Mg3AgZn2 (space group P4/mmm) / HSE12+SOC (remark: doubtful: the k-mesh, or the interpolation on it, may be too coarse) / D(E) averaged from about 0.2 eV below to about 0.2 eV above EF 0.202 states/eV per atom
RbBe4As3 (space group P4/mmm) / r2SCAN / average volume per atom 18.1 Å³/atom